According to r2SCAN+rVV10, S3SbSr (space group C2/m) has an average Bader charge of Sr of 1.58 e, an average Bader charge of Sb of 1.24 e and an average Bader charge of S of -0.94 e.
At the r2SCAN+rVV10 level, CsBa2Cl5 (space group P21/c) shows an average Bader charge of Cs of 0.86 e, an average Bader charge of Ba of 1.61 e and an average Bader charge of Cl of -0.81 e.
At the r2SCAN+U level, rubinite (Ca3O12Si3Ti2) shows an average Bader charge of Ca of 1.62 e, an average Bader charge of Ti of 2.11 e, an average Bader charge of Si of 3.30 e and an average Bader charge of O of -1.58 e.
At the r2SCAN level, BaGeInMg2 (space group I4mm) shows an average Bader charge of Ba of 1.22 e, an average Bader charge of Mg of 1.39 e, an average Bader charge of In of -1.82 e and an average Bader charge of Ge of -2.18 e.
According to r2SCAN, Cs3AcTa2O8 (space group P-3m1) has an average Bader charge of Cs of 0.86 e, an average Bader charge of Ac of 2.36 e, an average Bader charge of Ta of 2.75 e and an average Bader charge of O of -1.31 e.
At the r2SCAN+rVV10 level, Ca5In4Sb5 (space group P4nc) shows an average Bader charge of Ca of 1.41 e, an average Bader charge of In of -0.08 e and an average Bader charge of Sb of -1.35 e.
According to r2SCAN, O6ReSr3 (space group P21/c) has an average Bader charge of Sr of 1.61 e, an average Bader charge of Re of 2.86 e and an average Bader charge of O of -1.28 e.
At the r2SCAN level, Ga4PdSr2Zn3 (space group P-4m2) shows an average Bader charge of Sr of 1.38 e, an average Bader charge of Pd of -0.84 e, an average Bader charge of Zn of -0.29 e and an average Bader charge of Ga of -0.26 e.